We ran GGA-PBEsol on InAl2P3 (space group P3m1) ((0001) in-plane biaxial strain of -3.6%, no out-of-plane cell relaxation) and found that its lowest zone-centre optic mode frequency (negative when imaginary) is 54.40 cm^-1 and its mean clamped-ion dielectric constant is 8.904.
We ran GFN1-xTB (tight binding) on ordered W0.5Mo0.5S2 (space group P-6m2) (+2% strain along [11-20], no Poisson relaxation) (remark: doubtful: it relaxed to a cell whose proportions differ from the given one's by over 8%) and found that its hole effective mass m_h* harmonically averaged over directions is 0.708 m₀, its energy relative to the unstrained structure is 3.628 meV per atom and its uniaxial stress (+ tensile, − compressive) is 3.284 GPa.
When BiAlO3 (space group R-3c) is calculated with HSE06@PBE, the theoretical direct gap E_g,dir is 3.676 eV.
When PbFe2TiO6 (space group R3) is calculated with GGA-PBEsol (remark: doubtful), the hole effective mass m_h* harmonically averaged over directions is 3.958 m₀.